Calculated properties

Within LAK on r2SCAN geometries, an O atom (bonded to 1 Ga and 3 Zn at 1.91 to 2.10 Å) in amorphous Ga-Zn-O with Ga:Zn = 2:1 (defect-free, quenched sample 1) (remark: such values missed their lab check; a learned potential made the glass; the sign means little, as η is near 1) is found to have an oxygen-17 quadrupolar coupling C_Q of -1.17 MHz.
An O atom (bonded to 2 Ga and 2 Zn; 2.68 Å from the defect) at an O vacancy holding one H (charge +1; as H on metal; the missing O was bonded to 2 Ga and 1 Zn; nearest metals Zn at 2.2 Å, Ga at 2.2 Å, Ga at 2.4 Å, Zn at 2.8 Å and Ga at 3.2 Å) in amorphous form of InGaZnO4 was studied in LAK on r2SCAN geometries (remark: such values missed their lab check; a learned potential made the glass), where its oxygen-17 quadrupolar coupling C_Q equals -2.81 MHz.
An O atom (bonded to 3 In and 1 Ga; 3.40 Å from the defect) at an O vacancy holding one H (charge -1; as H on metal; the missing O was bonded to 1 In, 1 Ga and 2 Zn; nearest metals In at 1.4 Å, In at 2.1 Å, In at 2.1 Å, Zn at 3.0 Å and Ga at 3.4 Å) in amorphous InGaZnO_x (In/Ga/Zn molar ratio 4/2/3) was studied in HSE06 on r2SCAN geometries (remark: such values missed their lab check; a learned potential made the glass; metals trap two of the electrons, and in HSE06 such forms are almost never as stable as charge +1; the sign means little, as η is near 1), where its oxygen-17 quadrupolar coupling C_Q equals -1.50 MHz.
An O atom (bonded to 3 Ga; 3.08 Å from the defect) (the highest in coupling of 3 such) at an O vacancy (charge 0; the missing O was bonded to 3 Ga; nearest metals Ga at 1.3 Å, Ga at 1.8 Å, Ga at 1.9 Å, Ga at 3.2 Å and Ga at 3.4 Å) in amorphous form of Ga2O3 was studied in HSE06 on r2SCAN geometries (remark: such values missed their lab check; a learned potential made the glass; includes a lasting rearrangement of the glass), where its oxygen-17 quadrupolar coupling C_Q equals 6.71 MHz.
An O atom (bonded to 3 Ga; 2.76 Å from the defect) at interstitial H (charge -1; as a hydroxyl; nearest metals Zn at 2.3 Å, Zn at 2.4 Å, Ga at 2.7 Å, Zn at 2.7 Å and Ga at 2.7 Å) in amorphous InGaZnO_x (In/Ga/Zn molar ratio 2/2/1) was studied in DFT-r2SCAN (remark: such values missed their lab check; a learned potential made the glass; the structure isn't a minimum in HSE06; metals trap two of the electrons, and in HSE06 such forms are almost never as stable as charge +1), where its oxygen-17 quadrupolar coupling C_Q equals 4.74 MHz and its EFG tensor asymmetry equals 0.20.
Within DFT-r2SCAN, an O atom (neighbours In at 2.12 Å (which has 6 O), In at 2.13 Å (6 O), In at 2.14 Å (4 O); 2.59 Å from the defect) at interstitial H (charge -1; as H on metal; nearest metals In at 1.8 Å, Ga at 1.9 Å, In at 2.8 Å, In at 3.0 Å and In at 3.2 Å) in amorphous In-Ga-Zn oxide (In:Ga:Zn = 3:1:1) (remark: such values missed their lab check; a learned potential made the glass; usually not the lowest form at this charge) is found to have an oxygen-17 quadrupolar coupling C_Q of 4.68 MHz and an EFG tensor asymmetry of 0.33.
Within r2SCAN with semicore states, an O atom (bonded to 3 Ga at 1.85 to 1.93 Å) in amorphous InGaZnO_x (In/Ga/Zn molar ratio 1/4/1) (defect-free, quenched sample 2) (remark: such values missed their lab check; a learned potential made the glass) is found to have an oxygen-17 quadrupolar coupling C_Q of 4.37 MHz.
Within LAK on r2SCAN geometries, an O atom (bonded to 2 In and 1 Ga at 1.91 to 2.19 Å) in amorphous In-Ga-O with In:Ga = 2:1 (defect-free, quenched sample 1) (remark: such values missed their lab check; a learned potential made the glass) is found to have an oxygen-17 quadrupolar coupling C_Q of 4.27 MHz.